With DD-RSH-CAM, we obtain for Y(Hf) in ordered Hf₀.₅Zr₀.₅O₂ (P1̄) (an ordered alloy) (remark: this method missed its lab check) a maximum stable charge state of 1 e and a q_min (lowest stable charge state) of -1 e. With r2SCAN+rVV10, we obtain for an unsupported ultrathin film of rutile-phase TiO₂ (P42/mnm) consisting of 4 cation planes parallel to (110) (2×1 cell, with 2 × (O replaced by 2 F) on each face per 38 Å² cell) (remark: not checked against measurements) a mean cation–fluorine bond length for 1-fold coordinated surface fluorine of 1.75 Å, an average partial charge (Bader) on surface F attached to 1 cation of -0.56 e, a ⟨M–F⟩ bond length of 2-coordinated surface F atoms of 1.98 Å, an average Bader charge of 2-fold coordinated surface F of -0.69 e, a ⟨M–O⟩ bond length of 3-coordinated surface O atoms of 1.96 Å and an average Bader charge of 3-fold coordinated surface O of -1.18 e. With r2SCAN with HSE06 band edges, we obtain for Crᵢ in cubic scandium sesquioxide (remark: a lower state may be missing; an unsure finite-size correction; a charge may not be stable; such peaks were too low in GaN) a luminescence band maximum for radiative capture of a hole by the defect with charge +2 of 2.29 eV. With r2SCAN+rVV10, we obtain for a pseudomorphic Ti overlayer on Ta(110) (remark: this method missed its lab check on wetting) an energy cost per film atom of growing monolayer 1 from strain-free bulk metal (negative when wetting is favoured) of -0.34 eV, a per-atom energy of added monolayer 2 with the unstrained bulk metal as zero of 0.08 eV, a per-atom energy of added monolayer 3 with the unstrained bulk metal as zero of 0.06 eV, an excess surface energy of the monolayer-covered substrate over the bare substrate, bulk-metal reference of -0.71 J/m2, a cohesive energy per atom of the first monolayer on the substrate, including film–substrate bonding, vs. free atoms (positive = bound) of 5.22 eV and an energy change per atom on swapping the first monolayer with the substrate's outermost layer of 0.49 eV.